Simulation summary

Task: estimate the r2SCAN+rVV10 result for the reaction Ta-N + CH3OH → Ta-OCH3 + H-N of one molecule with one Ta-N bond in non-crystalline Ta3N5 (representative Ta–N bond of 2.2 Å, attacked Ta 6-coordinated by N, leaving N bonded to 4 Ta at 97°, 112° and 122° to the bond, product state) (remark: a learned potential made the glass; other bonds change too; the molecule splits at another bond first).
Answer: attacked-Ta Bader charge 2.65 e, q_Bader(leaving N) -1.46 e, Bader charge of the molecule-derived O -1.18 e and QTAIM charge of the transferred H atom 0.44 e